{"compound": "CdZn3S3Se", "space_group": "Pmm2", "system": "As substituting for Se, 1 in 4", "method": "r2SCAN", "cell parameter a [Å]": 3.918, "lattice parameter b [Å]": 3.888, "c-axis lattice parameter [Å]": 11.38, "mean dopant–neighbour distance over the 4 closest atoms [Å]": 2.408, "per-atom volume change ΔV/V0 [%]": -0.101}
{"compound": "MoS₂Te₂W", "system": "Se_{S} (next to 1 Mo and 2 W) in a sheet, 1 out of 12", "method": "PET-OMat-S+D3(BJ) (machine-learned potential)", "substitution energy E_sub [eV]": 0.46}
{"compound": "Au₈Sn(001)", "space_group": "I4/mmm", "system": "8.2 Å slab", "method": "BEEF-vdW", "work function [eV]": 5.07}
{"compound": "HfZr2SSe5", "space_group": "P3m1", "system": "Br substituting for Se (site 3 of 5), 1 in 20", "method": "r²SCAN+D3(BJ)", "remark": "doubtful", "computed width of the largest electronic gap close to EF [eV]": 0.409}